| formula | case | method | remark | energy of segregation from the most favorable bulk Ir site (negative for exothermic segregation) [eV] |
|---|---|---|---|---|
| interstitial O at the asymmetric 52.2° grain boundary (3 -4 0)/(2 -11 10) (Σ75) in fcc Ir | site ranked 16 of 132 from the most stable by a learned potential, 0.9 solute atoms per nm² | RPBE | not checked against measurements | -1.25 |